compound  space group  case  theory  result
AlB2N3  P3m1  -1% biaxial strain in the (11-20) plane  r2SCAN  unit-cell edge length a 2.735 Å; unit-cell parameter c 6.695 Å; volumetric mass density 3.444 g/cm^3; average nearest-neighbor distance 1.579 Å; minimum distance from B to its nearest neighbors 1.511 Å; first-shell B bond distance (max.) 1.679 Å
Al2PAs  P-4m2  at 4 GPa  r2SCAN  unit-cell edge length a 3.884 Å; unit-cell parameter c 5.491 Å; volumetric mass density 3.205 g/cm^3; average nearest-neighbor distance 2.365 Å; minimum distance from P to its nearest neighbors 2.352 Å; first-shell P bond distance (max.) 2.352 Å
CdMgTe2  P-4m2, No. 115  -1.5% equibiaxial strain in (001)  r2SCAN  unit-cell edge length a 4.542 Å; unit-cell parameter c 6.612 Å; volumetric mass density 4.771 g/cm^3; average nearest-neighbor distance 2.798 Å; minimum distance from Cd to its nearest neighbors 2.832 Å; first-shell Cd bond distance (max.) 2.832 Å
Cd4HgSeTe4  Imm2, No. 44  -  HSE06  unit-cell edge length a 4.589 Å; lattice parameter b 22.95 Å; unit-cell parameter c 6.465 Å; volumetric mass density 6.045 g/cm^3; average nearest-neighbor distance 2.771 Å; mean separation ⟨d⟩ between cadmium and its 4 closest neighbors 2.814 Å
Cd4SnS4Te  R3m  -  r2SCAN  unit-cell edge length a 3.987 Å; unit-cell parameter c 48.99 Å; volumetric mass density 6.087 g/cm^3; average nearest-neighbor distance 2.780 Å
GeMgO6Y2  R-3, No. 148  -  HSE06  unit-cell edge length a 5.419 Å; unit-cell parameter c 12.90 Å; volumetric mass density 5.629 g/cm^3; average nearest-neighbor distance 1.966 Å
Nb2Ta3  C2/m  -  r2SCAN  unit-cell edge length a 13.64 Å; lattice parameter b 4.662 Å; unit-cell parameter c 2.868 Å; volumetric mass density 13.41 g/cm^3; average nearest-neighbor distance 2.839 Å; interaxial angle β in the conventional cell 98.31 °
BaCaSe2  P63/mmc, No. 194  -  HSE06  unit-cell edge length a 4.384 Å; unit-cell parameter c 14.83 Å; volumetric mass density 4.513 g/cm^3; average nearest-neighbor distance 3.082 Å